{"formula": "Nd3ReO7", "sg": "#63", "xc": "r²SCAN", "electron mass parallel to the b-axis [mₑ]": 1.5, "effective mass of electrons along the crystallographic a axis [mₑ]": 20}
{"formula": "Li3Ni2H7", "sg": "#139", "xc": "r²SCAN", "average QTAIM atomic volume of Li [Å³]": 3.5, "average QTAIM atomic volume of Ni [Å³]": 12.1, "average QTAIM atomic volume of H [Å³]": 7.3}
{"formula": "Sc4GeSe3", "sg": "#139", "xc": "r²SCAN", "real part of the dielectric function at 633 nm": 5.0, "absorptive part ε2 of the complex permittivity for 633 nm light": 8.4}
{"formula": "Ca2LaSn", "sg": "P4/mmm", "xc": "r²SCAN", "magnetization M [μB/atom]": 0.00}
{"formula": "Rb2MnSnCl6", "sg": "Fm-3m", "xc": "r²SCAN+U+rVV10 shifted to the HSE06 gap", "photon energy at which the direct absorption coefficient reaches 10 μm⁻¹ [eV]": 4.00, "coefficient of direct absorption for 589 nm light [per μm]": 0.00, "ideal solar cell efficiency η (thickness L = 0.5 μm, direct absorption) [%]": 1.0}
{"formula": "C8H8Br2O", "sg": "#4", "xc": "r²SCAN+rVV10", "formation energy relative to the convex hull [meV atom⁻¹]": 166, "cohesive energy per atom [eV/atom]": 4.68, "crystal density [g/cm^3]": 2.19}
{"formula": "Au6GaSn", "sg": "#148", "xc": "r²SCAN", "Au 5d PDOS at EF (states/eV/Au atom)": 0.060, "Ga 4s PDOS at EF (states/eV/Ga atom)": 0.096, "Ga 4p PDOS at EF (states/eV/Ga atom)": 0.27, "Sn 5s PDOS at EF (states/eV/Sn atom)": 0.087, "Sn 5p PDOS at EF (states/eV/Sn atom)": 0.29}
{"formula": "IrAl3", "sg": "#194", "xc": "r²SCAN", "average interband ε₂ between 800 and 2500 nm": 7.2}
{"formula": "LaCu3Rh4O12", "sg": "Im-3", "xc": "r²SCAN+U", "reflectivity at 450 nm [%]": 38, "reflectivity at 550 nm [%]": 38, "reflectivity at 633 nm [%]": 36, "reflectivity at 650 nm [%]": 36}
{"formula": "V2MnCo3Ga2", "sg": "#224", "xc": "r²SCAN", "real part of the dielectric function at 633 nm": 23, "absorptive part ε2 of the complex permittivity for 633 nm light": 25}
{"formula": "RbKAg2Po2", "sg": "#164", "xc": "r²SCAN+rVV10", "formation energy relative to the convex hull [meV atom⁻¹]": 2, "cohesive energy per atom [eV/atom]": 2.76, "crystal density [g/cm^3]": 6.15, "formation energy with SOC [eV/atom]": -0.531}
{"formula": "Sr2Co2CP2", "sg": "#12", "xc": "r²SCAN", "volume [Å3/atom]": 17.4}
{"formula": "La4Pd2O", "sg": "#139", "xc": "r²SCAN", "volume-normalised absorption cross-section of a small spherical particle in water over 400–700 nm [μm²/μm³]": 23, "volume-normalised absorption cross-section of a small spherical particle in water over 700–1350 nm [μm²/μm³]": 8.6}
{"formula": "YWB3", "sg": "#11", "xc": "r²SCAN", "average Bader charge of Y [e]": 1.52, "average Bader charge of W [e]": 0.74, "average Bader charge of B [e]": -0.75}
{"formula": "SrIr2Zn2", "sg": "#139", "xc": "r²SCAN", "real part of the dielectric function at 633 nm": 10, "absorptive part ε2 of the complex permittivity for 633 nm light": 31}
{"formula": "CsLuP2O7", "sg": "#14", "xc": "HSE06", "theoretical minimum direct band gap [eV]": 7.01, "theoretical fundamental gap including spin–orbit effects [eV]": 6.92}